Calculated properties

Within PBEsol on r2SCAN geometries, the recoil ejection of Hf from the surface of initially bare amorphous HfO2, then modified (O replaced by 2 F: 0.8 per nm²) (kick along the outward normal to the Hf atom, which has 5 Hf-O and 1 Hf-F bonds to the surface and lies 1.08 Å below the highest atom, 1.19 nm² cell at 0 K) (remark: not checked against measurements; a learned potential made the glass) is found to have a frozen-atom removal energy (to take neutral Hf far away with every atom frozen) of 24.88 eV. Within RPBE on r2SCAN geometries, the recoil ejection of AlF from the surface of clean Al(111) surface after addition of 14.5 F/nm² (collective outward surface-normal kick of AlF, 1 Al-Al and 4 Al-F substrate bonds, Al 1.46 Å below the highest atom, 0.83 nm² cell, 0 K) (remark: the same calculation in r2SCAN missed its lab check on differences between elements' cohesive energies) is found to have a frozen-atom removal energy (to take neutral AlF far away with every atom frozen) of 6.52 eV. Within r2SCAN, the recoil ejection of Si from the surface of Cl-terminated Si(111) (one Cl per surface Si atom) (Si launched straight out along the surface normal, 4×Si-Si bonds, 2.83 Å under the highest atom, A = 1.15 nm², T = 0 K) (remark: this method missed its lab check on differences between elements' cohesive energies) is found to have a frozen-atom removal energy (to take neutral Si far away with every atom frozen) of 8.93 eV. The recoil ejection of MoS from the surface of clean Mo(110) surface after addition of 4.8 S/nm² (MoS kicked as a unit along the outward surface normal, shared ligands included, bound by 10 Mo-Mo, 1 Mo-S and 2 S-Mo bonds, Mo 1.74 Å below the topmost atom, 0.84 nm² supercell, T = 0 K) was studied in r2SCAN+rVV10 on r2SCAN geometries (remark: the same calculation in r2SCAN missed its lab check on differences between elements' cohesive energies), where its frozen-atom removal energy (to take neutral MoS far away with every atom frozen) equals 10.78 eV.